Task: estimate the r2SCAN result for pyrochlore Nd₂Ru₂O₇.
Answer: √⟨u²⟩ per Cartesian component for Nd at 0 K 0.034 Å, √⟨u²⟩ per Cartesian component for Ru at 0 K 0.030 Å and √⟨u²⟩ per Cartesian component for O at 0 K 0.054 Å

Task: estimate the r2SCAN + SOC result for mobile electrons in monoclinic Zn₃O(SO₄)₂ in P2₁/m, No. 11.
Answer: thermopower at 600 K for a doping level of 1e+18 cm⁻³ -483 μV K⁻¹, thermopower at 600 K for a doping level of 1e+19 cm⁻³ -288 μV K⁻¹ and thermopower at 600 K for a doping level of 1e+20 cm⁻³ -116 μV K⁻¹

Task: estimate the r2SCAN+rVV10 result for monoclinic Rb₂Si₂S₅ in C2/c, No. 15.
Answer: Rb phonon band center 70 cm-1, Si phonon band center 396 cm-1 and S phonon band center 243 cm-1

Task: estimate the r2SCAN result for orthorhombic CdSiN₂ in Pna2₁, No. 33 (remark: signs depend on the cell's orientation).
Answer: ionic Pockels tensor component r13^ion -0.44 pm/V, ionic Pockels tensor component r42^ion -0.15 pm/V, ionic Pockels tensor component r33^ion 0.39 pm/V, ionic Pockels tensor component r51^ion -0.19 pm/V and ionic Pockels tensor component r23^ion -0.43 pm/V